DFT results

With r2SCAN+D3(BJ), we obtain for C₄S₆ (P2₁/c) (at p = 6 GPa) a first-shell C bond distance (max.) of 1.745 angstrom and a ΔV/V0 of -19.56 %.

With HSE06+D3, we obtain for C₁₃H₁₂N₂O₂ (P1̄) ((001)-plane biaxial strain: +2.4%) (remark: doubtful: a label or description may not fit the structure that was computed) a first-shell C bond distance (max.) of 1.517 angstrom.

Calculations on C₄H₄O₂ (P2₁) ((001)-plane biaxial strain: +1%) with HSE06+D3 yield a first-shell C bond distance (max.) of 1.429 angstrom and a strain along the (001) plane normal of -0.910 %.

With r2SCAN meta-GGA, we obtain for Sn4Si9C (Cm) (+0.8% uniaxial strain along [001]) a first-shell C bond distance (max.) of 2.175 angstrom and a mean transverse normal strain of -0.146 %.